Within r2SCAN meta-GGA, the H-Hf pair (H_i–Hf_Al) in corundum (aluminum oxide) (charge -2, C1 symmetry, local vibrational mode: the highest of 3, an asymmetric Al-H-Hf stretch) is found to have a Δω_harm (H→D at the defect) of -529.4 cm⁻¹ and a harmonic isotopic frequency ratio ω_H/ω_D (D substituted for the H atom of the defect) of 1.400. Within PBE0-D3(BJ) on r2SCAN+rVV10 geometries, the reaction Si-C + H2 → Si-H + H-C of one molecule with one Si-C bond in hydrogenated amorphous silicon carbide (a-SiC:H, 42 at.% H, Si40C44H60 cell) (at one 2.1 Å bond picked for a low product, with the attacked Si bonded to 4 C, and the leaving C to 4 Si at angles of 98°, 109° and 128° to the bond) (remark: barely checked against measurements; the glass is a bond-switching model; other bonds change too; probably about 0.2 eV too low, to judge by coupled cluster on molecules) is found to have a TS energy (relative to the isolated molecule and bare glass) of 1.94 eV and a barrier height from the molecule's lowest-energy configuration adjacent to the bond of 1.18 eV. HfCl4 adsorbed on a full inhibitor layer of butanethiol (bound by BuSH + OH* → C4H9S* + H2O; 3.0 per nm²) on hydroxylated monoclinic ZrO2 (-111) surface with a bridging OH density of 4.5 nm⁻² (lateral cell area: 1.33 nm²) was studied in transition-state theory on ωB97M-V//r2SCAN+rVV10 (remark: not checked against measurements; with estimated vibrations), where its Arrhenius desorption activation energy of the intact molecule at 250 °C equals 2.70 eV, its log10 of the molecular desorption rate constant in s⁻¹ at 150 °C equals -14.9, its log10 of the molecular desorption rate constant in s⁻¹ at 250 °C equals -8.7 and its log10 of the molecular desorption rate constant in s⁻¹ at 350 °C equals -4.5. The band of the O-H stretch of OH bonded to Hf (the highest in wavenumber of 3 such; one mode per cell) at the reacting site before the step Hf-O-H* + HfCl4 → Hf-O-HfCl3* + HCl (earlier: HfCl4 binds at O-H and loses Cl as HCl, then H2O replaces the grafted group's Cl with OH, releasing HCl (three times)) on SiO2(101) (α-cristobalite, 4.9 single silanols/nm²) (lateral cell size 1.6 nm²) was studied in r2SCAN+rVV10 (remark: such values missed their lab check in r2SCAN+rVV10), where its harmonic normal-mode frequency equals 3928 cm⁻¹, its anharmonicity-corrected wavenumber (Morse model) equals 3743 cm⁻¹ and its harmonic wavenumber with deuterium substituted for hydrogen equals 2864 cm⁻¹. the aqueous cleavage of the Ti-N bond of Ti(OOH)(OH)2-NHTi(OH)3 (a cluster model of titanium nitride in peroxide) by OH⁻ (with 3 extra water molecules treated explicitly, 1 mol L⁻¹ etchant, via hydrolysis) was studied in ωB97M-V/SMD//B3LYP-D4 (remark: this method missed its lab check; the metal has fewer neighbors than in many solids, so may react far more easily than its film; the metal may hold too few waters; ωB97M-V's barriers on metals are below measured ones; forms with a further bridge, which can be much lower, were left out), where its gas-phase electronic contribution to the activation free energy at 25 °C equals -8.2 kJ mol⁻¹, its continuum solvation contribution to ΔG‡ at 25 °C equals 25.1 kJ mol⁻¹, its zero-point energy contribution to the Gibbs free energy of activation at 25 °C equals -7.4 kJ mol⁻¹, its finite-temperature enthalpy correction to the Gibbs free energy barrier (without ZPVE) at 25 °C equals -1.5 kJ mol⁻¹ and its −TΔS contribution to ΔG‡ at 25 °C equals 3.5 kJ mol⁻¹. The etch step *RuCl + *Cl → RuCl2(g) (the Ru is an adatom, and takes Cl from the terrace) on Ru(0001) whose terrace holds 6.0 Cl atoms per nm² (lateral cell area of 1.01 nm²) was studied in RPBE//r2SCAN+rVV10 (remark: not checked against measurements; its electronic state is in doubt), where its surface reaction energy before product desorption equals 0.07 eV and its energy change to the adsorbed product in its lowest-energy binding mode found equals -0.25 eV. Within rev-vdW-DF2 on r2SCAN+rVV10 geometries, one Xe atom in a-SiCN:H with 39 at.% H (modeled as Si36N22C28H54) (closest guest–host pair Xe···H at 2.32 Å, in one cell's bottleneck centred 2.03 Å from the nearest atom of the glass without the guest) (remark: not checked against measurements; the glass is a bond-switching model) is found to have an E_TS − E_gas for permeation (TS: highest point of the easiest path through the glass, gas: free-gas reference state) of 1.59 eV and a diffusion activation energy E_D (maximum along the most favourable pathway through the glass, measured from the most stable site) of 1.33 eV. the gas-phase bond fission of CF3Br yielding CF3 + Br was studied in r2SCAN-D4//ωB97X-D3(BJ) (remark: not checked against measurements), where its bond cleavage energy at 0 K equals 2.91 eV. the product complex of the gas-phase reaction Hf(N(CH3)2)3Cp + cyclo[NHSiH2NHSiH2] → Hf(cyclo[NSiH2NHSiH2])(N(CH3)2)2Cp + HN(CH3)2 (singlet; second reactant: a molecular model of a silazane ring of two Si; surface modeled: silicon nitride) was studied in ωB97X-D3(BJ) (remark: a structure keeps a stray imaginary mode), where its S_rel (298 K, 1 bar, separated reactants as zero) equals -227.6 J/(mol K). the transition state of the gas-phase reaction Mo(MeCp)(CO)2(NO) + C6H5OH → Mo(OC6H5)(CO)2(NO) + MeCpH (singlet path; second reactant: a molecular model of a phenolic hydroxyl; surface modeled: an oxidised carbon mask, or a resist; MeCpH: 1-methylcyclopentadiene) was studied in ωB97X-D3(BJ), where its length of the breaking Mo–C bond equals 2.47 Å, its bond order (Mayer) of the Mo–C bond undergoing cleavage equals 0.89, its length of the breaking H–O bond equals 1.29 Å, its bond order (Mayer) of the H–O bond undergoing cleavage equals 0.31, its incipient Mo–O bond distance equals 2.13 Å and its Mayer bond order of the forming Mo-O bond equals 0.37. Within r2SCAN+rVV10, an unsupported 6-cation-layer (100) slab cleaved from ferroelectric o-HfO2 (Pca21) (polar axis along c, 1×2 supercell, clean surfaces, 2 Gd substituting for Hf in the outermost cation layer, 1 O vacancy, both per 51 Å² supercell) (remark: this method missed its lab check; the doped film is only metastable; the doped film is only metastable with the dopants in the middle) is found to have an energy change on dopant segregation from the film center (negative if energetically preferred) of -0.782 eV per Gd. Within HISS + one-dimensional multiphonon theory with HSE06 coupling, a N-on-Al antisite (N_Al) in wurtzite aluminum nitride (#186) (net magnetization 0 μB (q = 0), 1 μB (q = -1), metastable geometry for q = 0) (remark: a lower electronic state was found; other routes probably dominate; depends on where the coupling is taken; such values missed their lab check badly, and real capture can be far faster) is found to have a direct MPE hole capture cross section at 300 K (initial charge -1) of 8.3e-17 cm².